Simulation summary

A neutral vacant S site (Va_S) (site 3 of 3) in MoW₃S₆Se₂ (P6̄m2) (36-atom cell) was studied in B1WC, where its calculated largest Eg near the Fermi energy equals 0.409 eV and its calculated HOMO-LUMO gap equals 0.313 eV.
Ca4BiTe2Br (I4/mmm) was studied in GGA-PBEsol, where its orientationally averaged effective hole mass (harmonic average) equals 0.399 m₀, its arithmetic mean of the Voigt and Reuss shear moduli equals 22.20 GPa, its E_Hill equals 55.17 GPa, its elastic stiffness coefficient c11 equals 88.65 GPa and its elastic stiffness coefficient c12 equals 12.85 GPa.
Within r2SCAN+D3(BJ), Mo₄WS₄Se₆ (Cm) is found to have a cell length a of 24.27 angstrom, a b of 3.249 angstrom, a c-axis lattice parameter of 7.437 angstrom, a mass density of 6.626 g/cm^3, a mean nearest-neighbor separation of 2.449 angstrom and a lattice angle β of the conventional cell of 91.61 degrees.
Within PET-OMAD-S (machine-learned potential), ordered LaAl₀.₇₅Ga₀.₂₅ (C2/m) is found to have a highest phonon frequency at q = 0 for the cell used in the calculation of 301.8 cm-1 and a formation energy referenced to the Cmcm phases of LaAl and LaGa of 11.72 meV/atom.
Within r2SCAN+rVV10, W₂Co₄SiGe₃ (Amm2) (remark: doubtful: the cell and its end members may not have kept one structure) is found to have a formation energy referenced to the I4/mmm phases of Co₂WSi₂ and Co₂WGe₂ of -2.356 meV/atom.
YSbO₃ (R3m) was studied in r²SCAN (remark: doubtful), where its orientationally averaged effective hole mass (harmonic average) equals 2.158 m₀.
Within MS-B86bl, a Ca-on-Ba substitution (Ca_Ba) in ZnSr₂Ba₂ (I4/mmm) (25% Ca) is found to have an electronic DOS in a window of about ±0.4 eV centered on the Fermi energy of 1.068 states/eV per atom.
TaZr₄Hf₃N₈ (R3̄m) was studied in vdW-DF2, where its electronic DOS in a window of about ±0.4 eV centered on the Fermi energy equals 0.333 states/eV per atom.